According to r2SCAN on HSE06 geometries, the (Al_Si + Cl_C) complex in 4H-SiC (4H polytype, charge -1, spin 1/2, on the hexagonal site of C and the quasi-cubic site of Si, about C1 symmetry, nucleus: Al with 3 C at 1.92 to 1.93 Å and 1 Cl at 2.25 Å, part of the defect, 3.8 Å from the atom with the most spin) (remark: the isotropic part lacks core polarization) has an isotropic ²⁷Al hyperfine coupling a of 0.40 MHz and an axial ²⁷Al hyperfine coupling b (A∥ = a + 2b) of 0.15 MHz.
According to PBEsol on HSE06 geometries, B on Al's site next to a vacancy of N in wurtzite AlN (P63mc) (charge 0, spin 1/2, about Cs symmetry, nucleus: Al with 4 N at 1.88 to 1.91 Å, 2.87 Å from the atom with the most spin, mean of 2 alike, the lower in isotropic coupling's size of 2 such) (remark: the isotropic part lacks core polarization) has an isotropic ²⁷Al hyperfine coupling a of 14.4 MHz and an axial ²⁷Al hyperfine coupling b (A∥ = a + 2b) of 1.84 MHz.
According to DD-PBE0 on HSE06 geometries, the (Hf_Al + Y_Al) complex in alpha-Al2O3 (R-3c) (charge 0, spin 1/2, about C3 symmetry, nucleus: Al with 6 O at 1.82 to 1.99 Å, 2.9 Å from the atom with the most spin, mean of 3 alike) (remark: the isotropic part lacks core polarization) has an isotropic ²⁷Al hyperfine coupling a of 6.04 MHz and an axial ²⁷Al hyperfine coupling b (A∥ = a + 2b) of 0.45 MHz.
At the HSE06 level, the (Al_Zr + Ta_Hf) complex in ordered Hf0.5Zr0.5O2 (Pc) (polar orthorhombic phase, Hf and Zr in alternate (001) planes, charge -1, spin 1/2, about C1 symmetry, nucleus: Al with 5 O at 1.82 to 2.06 Å, part of the defect, 3.86 Å from the atom with the most spin) (remark: the isotropic part lacks core polarization) shows an isotropic ²⁷Al hyperfine coupling a of 0.04 MHz and an axial ²⁷Al hyperfine coupling b (A∥ = a + 2b) of 0.32 MHz.
According to DD-PBE0 on HSE06 geometries, the (Al_Zr + H_i) complex in monoclinic ZrO2 (P21/c) (charge +1, spin 1/2, about C1 symmetry, nucleus: Al with 6 O at 1.88 to 2.17 Å, part of the defect, 2.95 Å from the atom with the most spin) (remark: a lower, rearranged state exists; the isotropic part lacks core polarization) has an isotropic ²⁷Al hyperfine coupling a of -1.11 MHz and an axial ²⁷Al hyperfine coupling b (A∥ = a + 2b) of 0.54 MHz.